Simulation summary

## Mg6CrNiO8 [P4/mmm]
r2SCAN results
D(E) averaged from about 0.4 eV below to about 0.4 eV above E_F: 0.102 states/eV per atom
spin polarization near the Fermi level: -31.63 %
largest atomic spin magnetic moment: 3.115 μ_B

## TiTaIr2 [P4/mmm], Mo substituting for Ta, 1 in 8
rMS-RPBEl results
D(E) averaged from about 0.4 eV below to about 0.4 eV above E_F: 0.593 states/eV per atom